Formula & Case & Functional & Remark & Arrhenius activation energy of molecular desorption (250 °C) [eV] & Log10 of the rate constant of molecular desorption in s⁻¹ (150 °C) & Log10 of the rate constant of molecular desorption in s⁻¹ (250 °C) & Log10 of the rate constant of molecular desorption in s⁻¹ (350 °C) \\
\hline
methyl-terminated amorphous SiO$_2$ with residual OH (2.8 Si-CH$_3$ and 1.4 OH per nm²), a model of SiOCH & bis(ethylcyclopentadienyl)ruthenium adsorbed on a full inhibitor layer of 1,3-diisopropylimidazol-2-ylidene (bound by IiPr + H* → C9H17N2*; 0.7 per nm²), 1.45 nm² of surface per supercell & transition-state theory on ωB97M-V//r2SCAN+rVV10 & not checked against measurements; one patch of a glass that a learned potential made; the slab may have a lower form; with estimated vibrations & 0.85 & 8.1 & 10.1 & 11.4 \\